Calculated properties

Calculations on pyridine adsorbed on 4H-SiC(0001), with one OH on each top Si atom (1.02 intact molecules per nm²) with r2SCAN+rVV10 (remark: an idealized termination) yield a deformation energy of the surface of 0.20 eV, a deformation energy of the adsorbate of 0.01 eV, an interaction energy of the deformed adsorbate and surface of -0.71 eV and a nonlocal dispersion term of the adsorption energy of -0.28 eV.